The reaction N-H* + Hf(NMe2)4 → N-Hf(NMe2)3* + HNMe2 (Hf(NMe2)4 = tetrakis(dimethylamido)hafnium) at a full inhibitor layer of (dimethylamino)trimethylsilane (bound by SiMe3(NMe2) + H* → SiC3H9* + C2H7N; 2.0 per nm²), less one molecule per cell, on β-Si3N4(0001) slab carrying 6.0 OH and 6.0 NH surface groups per nm² (10 Pa gas pressure, 1.50 nm² cell) was studied in transition-state theory on HSE06-D3(BJ)//r2SCAN+rVV10 (remark: not checked against measurements; an unconfirmed saddle; other bonds change too; the slab has a lower form; with estimated vibrations), where its log10 of the net turnover frequency in s⁻¹ at 150 °C, neglecting competing reactions equals -4.2, its log10 of the net turnover frequency in s⁻¹ at 250 °C, neglecting competing reactions equals -3.8 and its log10 of the net turnover frequency in s⁻¹ at 350 °C, neglecting competing reactions equals -3.6.

Within transition-state theory on ωB97M-V//r2SCAN+rVV10, the reaction Ru(tmm)(CO)3 → Ru(tmm)(CO)2* + CO (Ru(tmm)(CO)3 = tricarbonyl(trimethylenemethane)ruthenium) at a full inhibitor layer of butyl(dimethylamino)dimethylsilane (bound by SiMe2(nBu)(NMe2) + H* → SiC6H15* + C2H7N; 2.1 per nm²), less one molecule per cell, on a-SiO2 with a surface OH coverage of 4.1 per nm² (10 Pa gas pressure, 1.45 nm² cell) (remark: not checked against measurements; one patch of a glass that a learned potential made; the slab has a lower form; with estimated vibrations) is found to have a log10 of the net turnover frequency in s⁻¹ at 150 °C, neglecting competing reactions of -14.7, a log10 of the net turnover frequency in s⁻¹ at 250 °C, neglecting competing reactions of -12.2 and a log10 of the net turnover frequency in s⁻¹ at 350 °C, neglecting competing reactions of -10.5.